With r2SCAN+rVV10, we obtain for a freestanding Hf₀.₅Zr₀.₅O₂ membrane with (001) faces and 8 cation layers, derived from the monoclinic P21/c polymorph (alternating Hf and Zr planes, 2 H₂O adsorbed per 27 Å² cell on each surface) (remark: not checked against measurements; sensitive to the arrangement of H) a change from the bulk in the spacing between cation layers 7 and 8 (counted from the face with the higher vacuum level) of 1.0 %.

Calculations on a (111)-cut slab of cubic ZrO₂ (P-43m) with 8 cationic layers and vacuum on both sides (adsorbates: none, symmetry: constrained) with r2SCAN+rVV10 (remark: this method missed its lab check; keeps its phase only while its symmetry is held) yield a change from the bulk in the spacing between cation layers 7 and 8 (counted from the face with the higher vacuum level) of -1.6 %.